r²SCAN with HSE06 band edges run on ordered Mg0.8Cd0.2S [I-4m2], N_S, crystallographic site 4f, (x, y, z) = (0, 0.5, 0.65) (remark: further charges may be stable) finished: transition level ε(3+/2+) measured from the VBM = 0.12 eV, transition level ε(3+/2+) measured down from the CBM = 3.62 eV, transition level ε(2+/0) measured from the VBM = 0.51 eV, transition level ε(2+/0) measured down from the CBM = 3.23 eV, transition level ε(0/−) measured from the VBM = 1.07 eV, transition level ε(0/−) measured down from the CBM = 2.66 eV
r²SCAN with HSE06 band edges run on ordered Mg0.125Zn0.875Se [F-43m], Li_Mg finished: transition level ε(0/−) measured from the VBM = 0.13 eV, transition level ε(0/−) measured down from the CBM = 2.36 eV
r²SCAN+rVV10 with HSE06 band edges run on AuCl (aurous chloride) [I4_1/amd], Se_Cl finished: transition level ε(0/−) measured from the VBM = 1.11 eV, transition level ε(0/−) measured down from the CBM = 1.03 eV
r²SCAN with HSE06 band edges run on ordered In0.125Ga0.875N [Cm], Mg_In finished: transition level ε(0/−) measured from the VBM = 0.12 eV, transition level ε(0/−) measured down from the CBM = 2.57 eV